DFT results

Tb3Au3Ga8 (Immm), (130) surface | r2SCAN | γ_surf: 0.98 J/m²
Mo3Zn3N (Fd-3m) | HSE06 | mean atomic volume: 12.7 Å³/atom
ZrCuSiAs-type LaZnAsO (P4/nmm) | AMSET without the carriers' screening of phonons (r2SCAN's bands fitted to HSE06's, with spin-orbit coupling) | μh (AMSET, 900 K): 8 cm²/Vs | AMSET power factor S²σ at optimal hole doping at 900 K: 15.1 μW/(cm K²) | Seebeck coefficient calculated with AMSET at 900 K and a hole concentration of 10¹⁹ cm⁻³: 460 μV K⁻¹ | dimensionless figure of merit at 900 K, optimized over hole concentration, for an assumed phonon thermal conductivity: 0.71 | second-best-axis μp at 900 K computed with AMSET: 11 cm²/Vs | polar optical phonon scattering rate of holes in the pure crystal at 900 K: 331.2 per ps
Co2AlSi (Fm-3m) | r2SCAN, with independent particles | imaginary part of the film's refractive index at 365 nm: 2.39 | film n at 365 nm: 2.38
Nb6Ni16Si7 (1 0 0) (Fm-3m), spin-paired calculation | r2SCAN | γ_surf: 2.81 J/m²
chalcopyrite BeSiP2 | ensemble Monte Carlo (on r2SCAN's valleys corrected by HSE06) | drop in electron drift velocity from its peak to its value at twice the peak field: 7 % | peak drift velocity vp of electrons: 1.398 10⁷ cm/s | applied field needed to bring electrons to 90% of their highest drift velocity: 47 kV/cm | electron drift mobility in the field direction from Monte Carlo simulation: 1000 cm²/Vs | average electron energy at 100 kV/cm: 0.160 eV | transient electron drift velocity averaged over the initial 50 nm at 100 kV/cm: 1.50 10⁷ cm/s
ScAsTe (Pnma) | r2SCAN | net magnetization: 0.00 Bohr magnetons per atom
SrAu4Zn6 (10-11) (P-6m2) | r2SCAN | γ_surf: 0.93 J/m²